At the HSE06@PBE level, Ba2PCl [R-3m] shows a calculated Eg of 1.82 eV.
According to vdW-DF-cx, InGaAlAs3 [Cc, no. 9] has a calculated Eg of 0.58 eV.
According to r²SCAN, Ba2Cu2STe2 [C2/m, no. 12] has a calculated Eg of 1.14 eV.
According to MS2, TiRhAl2 [P4/mmm, no. 123] (on the lattice of TiAgAl2) has a calculated Eg of 0.00 eV.
At the r2SCAN+D3(BJ)-ATM level, Ta3CN2 [P-62m] shows a calculated Eg of 0.00 eV.
In the lab, unstrained AuSn2 (Pbca) shows a band gap of 0 eV (a metal, no gap). According to HSE, AuSn2 [Pnnm, no. 58] (+4.5% biaxial strain in the (010) plane) has a calculated Eg of 0.00 eV.
At the HSE level, Cs2TiBr5I [I4mm, no. 107] (-1% biaxial strain in the (110) plane) shows a calculated Eg of 2.28 eV.
At the rev-vdW-DF2 level, HfTi3C2N2 [P4/mmm, no. 123] shows a calculated Eg of 0.00 eV.